Calculated properties

| compound | space group | case | method | remark | result |
|---|---|---|---|---|---|
| Sn2Sc2Te5 | #164 | - | LDA | doubtful: it includes the strain energy of another functional's geometry | formation energy per atom -0.73 eV per atom |
| Li3BrI2 | #44 | - | PET-OMat-S (machine-learned potential) | - | formation energy per atom -1.45 eV per atom |
| MnFeHfGa2 | #119 | - | LDA | - | formation energy per atom -0.20 eV per atom |
| beta-PbO2 | #136 | (001)-plane biaxial strain: +2% | SCAN+rVV10 | - | energy relative to the unstrained structure 4.909 meV per atom; direction-averaged in-plane stress σip (positive for tension) 3.154 GPa |
| Y4Sc3GaO12 | #2 | - | MACE-MPA-0 (machine-learned potential) | - | bulk elastic modulus 164 GPa |
| Pd2Bi | #36 | - | r2SCAN | - | ρ 12.27 g/cm³; mean distance to the closest neighbouring atom 2.755 Å; a-axis lattice constant 3.513 Å; b-axis lattice constant 18.21 Å; c 7.141 Å; mean first-shell distance ⟨R⟩ for the Bi site 2.821 Å |
| MoRh6Ga | #123 | [100] axis strained uniaxially by +1.2% | PBEsol | - | cell volume per atom 13.8 Å³/atom |
| ZrPt2Se6 | #12 | (001)-plane biaxial strain: +1.2% | GW (G0W0 from HSE06) | - | theoretical smallest direct gap 1.350 eV |
| HfPb | #63 | - | r2SCAN | - | bulk elastic modulus 96 GPa |
| SOI2 | #14 | under 1 GPa | r2SCAN-L | - | directionally averaged hole effective mass (harmonic mean) 0.833 m_0 |
| SrGa6 | #123 | - | PBEsol | - | formation energy per atom -0.28 eV per atom |
| ZrSc2Pt3Hg3 | Amm2 | on the lattice of ZrSc2Pt3Zn3 | PBEsol | - | theoretical band gap Eg 0.00 eV |